Computed values

With DFT (LDA), we obtain for the (001) surface of NiPd₃ (space group C2/c) (t_film = 8.8 Å) an E_vac − EF of 5.55 eV.